According to SevenNet-l3i5 (machine-learned potential), Mg₂YPO₂ [I4/mmm, #139] has a lowest q = 0 optical phonon frequency ν_opt (minus sign if imaginary) of -92.95 cm-1.

At the r²SCAN level, chalcopyrite silver aluminium telluride (+0.8% (001) biaxial strain) shows a calculated E_g (direct) of 1.520 eV. In experiments on unstrained AgAlTe2 (I-42d), the band gap is 2.27 eV.

At the SevenNet-l3i5 (machine-learned potential) level, HfZrGe₂O₈ [Pmm2, #25] shows a lowest q = 0 optical phonon frequency ν_opt (minus sign if imaginary) of -341.0 cm-1.

At the r2SCAN+D3(BJ) level, GaAl₃B₄N₈ [Pmm2, #25] (remark: doubtful: it includes the strain energy of another functional's geometry) shows an E_form of -0.69 eV per atom.